First-principles data

Compound & Space group & Case & Method & Remark & Result \\
\hline
SrLaAlTiO6 & P4bm & ion: H, by: interstitial, directions: 1 & r2SCAN (on a learned potential's structures, which DFT didn't relax again where its forces were small, with any size correction from that potential's own relaxations) & - & diffusion barrier of interstitial hydrogen along the most favourable path 0.32 eV \\
MoReSi4 & P4/mmm & (110) facet & r²SCAN & - & surface energy γ 1.40 J m-2 \\
Ag2CuTaTe4 & P-42m & - & r²SCAN & - & calculated band gap 1.35 eV \\
MgCdAs4 & P2221 & (221) surface & r²SCAN & may be polar & surface energy γ 0.60 J m-2 \\
Rb12AuU5Br36 & P-1 & - & r2SCAN+U & the magnetic order is undecided & maximum local magnetic moment 1.96 μB; magnetisation μ0M 0.05 T; energetic preference for ferromagnetism over the lowest-lying alternative ordering 0.0 meV per magnetic atom \\
Ti2PSe2 & R-3m & (0001) facet & r²SCAN & - & work function Φ 5.46 eV \\
Hf2PN2 & P63/mmc & - & r²SCAN & - & elastic shear modulus 67 GPa; tensile modulus 177 GPa \\
NaSn6Ge24MoTe32 & R3m & - & r2SCAN+rVV10 & - & atomic volume 28.2 A^3/atom \\
LiY6Mg22 & R3m & - & r²SCAN & - & heat of formation -0.07 eV/atom \\
Cd15Zn16AlPTe31 & P1 & (101) facet & r²SCAN & - & surface energy γ 0.28 J m-2 \\
L21 Mn2TiSi & - & - & r²SCAN & - & elastic shear modulus 105 GPa; tensile modulus 272 GPa \\
Ca4LaPd3 & I4/mcm & H_i center & r²SCAN & in a cell of 16 atoms & binding energy Eb of one inserted H atom 0.88 eV; effective volume of one added hydrogen atom -3.4 Å³ \\